Computed values

We ran r²SCAN on Cu3SbTe4 in I-42m and found that its volume is 27.9 Å3/atom.
We ran r²SCAN on the (112) facet of AgCuCdSnSe4 in I-4, #82 and found that its E_surf is 0.43 J/m2.
When chalcopyrite AgGaS2 in I-42d, #122 is calculated with r²SCAN (remark: no self-trapped carrier was found), the hole self-trapping energy is 0.00 eV.
We ran r²SCAN on GdInO3 in P63cm, #185 and found that its density ρ is 7.38 g/cm3, its energy relative to competing phases is -5 meV per atom and its atomization energy per atom is 5.78 eV/atom.